Simulation summary

DFT (r2SCAN) predicts that Y2Cu2Sn3 (Cmcm) has a total DOS at the Fermi energy calculated with SOC of 0.29 per eV per atom.